formula  symmetry  system  theory  remark  surface energy [J/m²]
(100) RbNa<sub>2</sub>NiO<sub>2</sub> surface  I4/mmm  6.9 Å thick film  r2SCAN  doubtful: the reference from which the result counts may be unsound  0.37
(10-10) D019 WIr<sub>3</sub> surface  P6<sub>3</sub>/mmc  19.0 Å thick film  HSE06  doubtful: it includes the strain energy of another functional's geometry  3.37
InAl2NP2  I-4m2  (100) surface, 5.6 Å film  HSE06  -  0.91
(010) InAl<sub>2</sub>AsSb<sub>2</sub> surface  Imm2  6.5 Å thick film  r2SCAN  -  0.66
Mg2Au4AgAl  R-3m  (11-20) surface, 11.4 Å film  WC  doubtful: it includes the strain energy of another functional's geometry  1.17
(100) Au<sub>5</sub>BiS<sub>4</sub> surface  P-1  8.1 Å thick film  PET-MAD-S 1.6 (machine-learned potential)  -  0.22
(10-10) Mg<sub>3</sub>La<sub>3</sub>Ir<sub>2</sub>Au surface  P-62m  13.1 Å thick film  HISS  doubtful: it includes the strain energy of another functional's geometry  0.88
(11-20) SrPdSb surface  P-6m2  6.8 Å thick film  HISS+SOC  doubtful: it includes the strain energy of another functional's geometry  0.93
(010) ordered Cs<sub>0.4</sub>Li<sub>0.6</sub>I surface  C2/m  7.0 Å thick film  PET-OMat-S (machine-learned potential)  -  0.10
SrAu2Ge2  P4/nmm  (110) surface, 8.9 Å film  HSE06  doubtful: it includes the strain energy of another functional's geometry  0.78
(10-10) Ti<sub>2</sub>Al surface  P6<sub>3</sub>/mmc  11.7 Å thick film  MEAM (force field)  -  1.77
(001) B20 NiSi surface  -  8.9 Å thick film  r²SCAN+rVV10  doubtful: it includes the strain energy of another functional's geometry  1.20
(11-20) CaMg<sub>5</sub>As<sub>4</sub> surface  P-3m1  4.3 Å thick film  PBEsol  -  0.77
(010) TiAl<sub>5</sub> surface  C2/m  12.8 Å thick film  HSE06  doubtful: it includes the strain energy of another functional's geometry  0.84
(101) NiAuSn<sub>4</sub> surface  P4/mmm  3.7 Å thick film  r2SCAN  -  0.51
(11-20) Pb<sub>4</sub>SnSe<sub>4</sub>Te surface  R-3m  6.5 Å thick film  PBEsol  -  0.54